Simulation summary

Task: estimate the PET-MAD-S 1.6 (machine-learned potential) result for Sn2Si3CGe4 (R3m).
Answer: formation energy 0.4 eV/atom

Task: estimate the PBEsol result for Ba2ZrPbO6 (I4/m) (remark: doubtful).
Answer: hole mass (harmonic mean over directions) 2.686 m_e

Task: estimate the LDA result for Ni2NF (P-4m2) (remark: doubtful: it includes the strain energy of another functional's geometry).
Answer: formation energy -0.7 eV/atom

Task: estimate the r2SCAN result for VSiC2 (P6_3mc).
Answer: density of states within about 0.2 eV of the Fermi level 0.483 states/eV per atom

Q: What does MACE-MPA-0 (machine-learned potential) give for Mn3VO8 (Pmmm) (+0.5% biaxial strain in the (010) plane)?
A: The volume is 10 Å³/atom.

Task: estimate the PBE result for MoP (P63/mmc).
Answer: formation energy -0.6 eV/atom

Task: estimate the PBE result for VGaY2O7 (Cm).
Answer: volume 15 Å³/atom

Task: estimate the MS2 result for GeAs2S2Te2 (Cm) (at 2 GPa).
Answer: computed band gap 0.0 eV

Task: estimate the GW (G0W0 from PBE) result for SnZrO4 (Cmmm).
Answer: computed band gap 3.7 eV

Q: What does r2SCAN give for Mo2W (I4/mmm)?
A: The density of states within about 0.2 eV of the Fermi level is 0.507 states/eV per atom and the mean Fermi velocity is 7.657 10⁵ m/s.

Q: What does PBE give for MgCNi3 (Pm-3m) (-0.8% uniaxial strain along [001])?
A: The density of states within about 0.2 eV of the Fermi level is 0.879 states/eV per atom, the energy relative to the unstrained cell is 0.588 meV/atom and the uniaxial stress, positive in tension is -2.168 GPa.

Task: estimate the PET-OMAD-S+D3(BJ) (machine-learned potential) result for alpha-TiNBr (Pmmn) (+0.75% biaxial strain in the (001) plane).
Answer: lowest optical phonon at the zone centre (negative if imaginary) 71.65 cm⁻¹

Q: What does PBEsol give for LiI (P6_3mc)?
A: The lowest optical phonon at the zone centre (negative if imaginary) is 27.87 cm⁻¹.

Task: estimate the LDA result for a sheet of ZrHfSe2Te2 (on the lattice of ZrTiSe2Te2) (remark: doubtful).
Answer: work function 4.9 eV

Task: estimate the PBEsol result for rocksalt RbH (Fm-3m).
Answer: mean electron effective mass 0.46 m_e

Task: estimate the PBE result for ScCsCl4 (P4_2/nmc) (+2% biaxial strain in the (001) plane, other dimensions held).
Answer: computed band gap 4.6 eV

Task: estimate the PBEsol result for a nanosheet of WSe2 (+4% biaxial strain in its plane).
Answer: mean distance to the nearest neighbour 2.551 Å, height between the outermost atoms 3.254 Å, shortest distance from W to its first shell of neighbours 2.551 Å and longest distance from W to its first shell of neighbours 2.551 Å

Q: What does MACE-MPA-0 (machine-learned potential) give for Al2GaP3 (Cmc2_1) (Cmc21 order with 44% unlike pairs)?
A: The energy relative to the Cm order is 0.475 meV/atom.

Q: What does PBE give for GeSi5N8 (I-4) (+1.5% biaxial strain in the (100) plane)?
A: The lattice constant c is 6.683 Å, the density is 3.783 g/cm³, the mean distance to the nearest neighbour is 1.765 Å, the shortest distance from Si to its first shell of neighbours is 1.746 Å, the longest distance from Si to its first shell of neighbours is 1.785 Å and the strain normal to the (100) plane is -1.516 %.

Q: What does PBE give for IrPt (C2/m) (at 6 GPa)?
A: The lattice constant a is 9.105 Å, the lattice constant b is 2.764 Å, the lattice constant c is 4.767 Å, the density is 21.77 g/cm³, the mean distance to the nearest neighbour is 2.694 Å and the shortest distance from Pt to its first shell of neighbours is 2.712 Å.

Q: What does MACE-MPA-0 (machine-learned potential) give for β′-AgZn (Pm-3m)?
A: The bulk modulus is 87 GPa.

Task: estimate the WC result for ZrHfN2 (P4/mmm) (+1.6% biaxial strain in the (001) plane, other dimensions held).
Answer: density of states within about 0.2 eV of the Fermi level 0.319 states/eV per atom and mean Fermi velocity 9.868 10⁵ m/s

Q: What does PBE give for FeNdSi (P4/nmm) (-3% biaxial strain in the (001) plane)?
A: The volume is 18 Å³/atom.

Q: What does MACE-MPA-0 (machine-learned potential) give for NiIrGeSi (Pm)?
A: The formation energy is -0.5 eV/atom.

Q: What does HSE06 give for Al6N5P (Cm) (on the lattice of Ga6N5P)?
A: The computed band gap is 1.3 eV.

Task: estimate the SevenNet-l3i5 (machine-learned potential) result for Gd2SeTe (R-3m).
Answer: volume 28 Å³/atom

Q: What does r²SCAN+rVV10 give for Mn2STe (Pm) (+1.5% uniaxial strain along [100], other dimensions held)?
A: The net magnetic moment is 0.0 μB/atom.

Q: What does PBEsol give for Ga3In5Te8 (C2) (+1.6% biaxial strain in the (100) plane, other dimensions held)?
A: The energy relative to the unstrained cell is 2.413 meV/atom and the mean in-plane stress, positive in tension is 0.959 GPa.

Q: What does Stillinger-Weber (force field) give for Hg2SeTe (R3m) (+2% uniaxial strain along [0001], other dimensions held)?
A: The energy relative to the unstrained cell is 2.768 meV/atom and the uniaxial stress, positive in tension is 1.423 GPa.

Q: What does MACE-MPA-0 (machine-learned potential) give for Ga4Ta2ScYAs4 (C222) (+2% uniaxial strain along [100])?
A: The volume is 17 Å³/atom.

Q: What does PW91 give for La2Au4AgPb (R-3m) (on the lattice of La2Au4AgGa)?
A: The density of states within about 0.2 eV of the Fermi level is 0.408 states/eV per atom.

Task: estimate the MACE-MPA-0 (machine-learned potential) result for V2Hf3N5 (R-3m) (+2% uniaxial strain along [0001]).
Answer: energy relative to the unstrained cell 3.181 meV/atom and uniaxial stress, positive in tension 4.656 GPa